First-principles data

According to TM, orthorhombic Cu₇PtIn (Imm2) has a DOS near EF (about ±0.2 eV) of 0.324 states/eV per atom.
At the HSE06+D3(BJ) level, rhombohedral TiSnTaS₆ (R3) (biaxial ε∥ = -0.8%, (0001) plane) shows a DOS near EF (about ±0.2 eV) of 0.143 states/eV per atom, a strain energy per atom of 1.446 meV per atom and a ⟨σ∥⟩ (tension positive) of -1.459 GPa.
At the DFT (PBEsol) level, monoclinic Pt₃Ag₇ (C2/m) (biaxial ε∥ = +1.5%, (001) plane) shows a DOS near EF (about ±0.2 eV) of 0.367 states/eV per atom, a strain energy per atom of 4.059 meV per atom and a ⟨σ∥⟩ (tension positive) of 2.703 GPa.
According to SCAN, hexagonal Y₃CuAg₂Al₃ (P6̄2m) has a DOS near EF (about ±0.2 eV) of 0.489 states/eV per atom.